Computed values

Within r2SCAN-D4//ωB97X-D3(BJ), the gas-phase electron–GeCl(NH₂) collision process yielding the Ge(NH₂)⁺ fragment ion, a neutral Cl atom and 2 free electrons (remark: not checked against measurements) is found to have a thermochemical threshold at 0 K of 11.18 eV.
the reaction Te(CF₃)Cl(g) + e⁻ → TeCl(g) + CF₃⁻(g) was studied in PBE0-D3(BJ)//ωB97X-D3(BJ) (remark: not checked against measurements), where its thermochemical threshold at 0 K equals 0.48 eV.
the gas-phase electron–FeF(CO)₃ collision process yielding the Fe(CO)₃⁺ fragment ion, a neutral F atom and 2 free electrons was studied in r2SCAN-D4//ωB97X-D3(BJ) (remark: not checked against measurements; a ground state's spin is unsure), where its thermochemical threshold at 0 K equals 12.02 eV.
the gas-phase dissociative electron attachment e⁻ + 1,3-C4H6 → C2H3⁻ + C2H3 (parent molecule: 1,3-butadiene) was studied in ωB97M-V//ωB97X-D3(BJ) (remark: not checked against measurements), where its thermochemical threshold at 0 K equals 4.23 eV.
Within PBE0-D3(BJ)//ωB97X-D3(BJ), the gas-phase dissociative electron attachment e⁻ + InCl2(dmae) → InCl(dmae) + Cl⁻ (dmae: 2-dimethylaminoethoxo) (remark: not checked against measurements) is found to have a thermochemical threshold at 0 K of 0.46 eV.
Within r2SCAN-D4//ωB97X-D3(BJ), the gas-phase dissociative ionization e⁻ + MoCp(CO)(NO) → MoCp(CO) + NO⁺ + 2 e⁻ (remark: not checked against measurements; a ground state's spin is unsure) is found to have a thermochemical threshold at 0 K of 13.31 eV.
Within PBE0-D3(BJ)//ωB97X-D3(BJ), the gas-phase dissociative electron attachment e⁻ + V(O)Me2 → V(O)Me + CH3⁻ (remark: not checked against measurements) is found to have a thermochemical threshold at 0 K of 2.51 eV.
Within ωB97M-V//ωB97X-D3(BJ), the gas-phase dissociative electron attachment e⁻ + MoMeF5 → MoF5⁻ + CH3 (remark: not checked against measurements) is found to have a thermochemical threshold at 0 K of -2.37 eV.
Within PBE0-D3(BJ)//ωB97X-D3(BJ), the gas-phase dissociative ionization e⁻ + SiH2(thf) → SiH(thf)⁺ + H + 2 e⁻ (thf: tetrahydrofuran) (remark: not checked against measurements) is found to have a thermochemical threshold at 0 K of 8.92 eV.
Within CCSD(T)//ωB97X-D3(BJ), the gas-phase dissociative ionization e⁻ + 4-ClC6H4NH2 → C6H4Cl⁺ (SMILES Clc1cc[c]cc1) + NH2 + 2 e⁻ (parent molecule: 4-chloroaniline) is found to have a thermochemical threshold at 0 K of 12.95 eV.
Within r2SCAN-D4//ωB97X-D3(BJ), the gas-phase dissociative ionization e⁻ + SiH3(CH2tBu) → SiH3 + CH2tBu⁺ (rearranged) + 2 e⁻ (remark: not checked against measurements) is found to have a thermochemical threshold at 0 K of 9.75 eV.
Within CCSD(T)//ωB97X-D3(BJ), the process MgI(OH)(g) + e⁻ → Mg(OH)(g) + I⁺(g) + 2e⁻ (remark: not checked against measurements) is found to have a thermochemical threshold at 0 K of 13.68 eV.